Computed values

Cu at the Σ5 (210)[001] symmetric tilt grain boundary in bcc Mo, 1.13 solute atoms per nm² by GGA-PBEsol (remark: the same calculation in r2SCAN missed its lab check) -> segregation energy at the most favorable segregation site, referenced to the lowest-energy bulk Mo site (negative means segregation is favorable) -0.99 eV